Simulation summary

[DFT-PBEsol] F at the Σ7 symmetric tilt GB with (321) boundary plane and [-111] rotation axis in fcc Ir, one segregated atom for every 0.83 nm² of boundary (remark: the same calculation in r2SCAN missed its lab check): energy change on moving the solute from a substitutional site in bulk Ir to the most stable segregation site = -1.64 eV
[DFT-r2SCAN] S at the coincidence interface of Ir(111) with TiN(001), substituting for Ir 0.9 Å from the interface plane, one solute atom per 1.02 nm², matched at 16:11 surface cells, rotated by 4.3°, TiN strained by 3.6% and 0.3% (remark: not checked against measurements; an idealized interface, with no sites tried inside the TiN): impurity segregation energy with respect to the substitutional position in bulk Ir (negative = attractive) = -1.42 eV